Task: estimate the r2SCAN meta-GGA result for Ce2PbC2 in C2/c.
Answer: energy of formation -0.47 eV/atom

Q: What does r2SCAN meta-GGA give for Ti4MoN4 in I4/m, tetragonal?
A: The energy of formation is -1.63 eV/atom.

Task: estimate the r2SCAN+rVV10 result for BaZn3 in Pmmn, orthorhombic.
Answer: energy of formation -0.21 eV/atom

Task: estimate the HSE06 hybrid DFT result for La3NdGa4O12 in Pm.
Answer: energy of formation -2.79 eV/atom

Q: What does r2SCAN+rVV10 give for RaAg in P63/mmc, hexagonal?
A: The energy of formation is -0.17 eV/atom.

Q: What does r2SCAN meta-GGA give for ScZrMnNi3 in R3m, rhombohedral?
A: The energy of formation is -0.40 eV/atom.

Task: estimate the HSE06 hybrid DFT result for arsenic trihydroxide (H3AsO3) in R3, rhombohedral.
Answer: energy of formation -1.10 eV/atom

Task: estimate the r2SCAN meta-GGA result for Ir6ZnGa5 in Immm, orthorhombic.
Answer: energy of formation -0.45 eV/atom